Computed values

- Y4Ga12Ge [Im-3m, cubic]: r²SCAN Y 4d partial density of states at the Fermi level per eV per Y atom 0.87, Ga 4s partial density of states at the Fermi level per eV per Ga atom 0.093, Ga 4p partial density of states at the Fermi level per eV per Ga atom 0.36, Ge 4s partial density of states at the Fermi level per eV per Ge atom 0.31, Ge 4p partial density of states at the Fermi level per eV per Ge atom 0.10
- Sr3Pd4Si2 [C2/m, monoclinic]: r²SCAN Sr 4d partial density of states at the Fermi level per eV per Sr atom 0.40, Pd 4d partial density of states at the Fermi level per eV per Pd atom 0.25, Si 3p partial density of states at the Fermi level per eV per Si atom 0.67
- Sc3Zn4Ga4 [Immm, orthorhombic]: r²SCAN Sc 3d partial density of states at the Fermi level per eV per Sc atom 1.02, Zn 3d partial density of states at the Fermi level per eV per Zn atom 0.016, Ga 4s partial density of states at the Fermi level per eV per Ga atom 0.018, Ga 4p partial density of states at the Fermi level per eV per Ga atom 0.28
- Ca3Y4S8 [C2/m, monoclinic]: r²SCAN Ca 3d partial density of states at the Fermi level per eV per Ca atom 0.19, Y 4d partial density of states at the Fermi level per eV per Y atom 0.60, S 3p partial density of states at the Fermi level per eV per S atom 0.038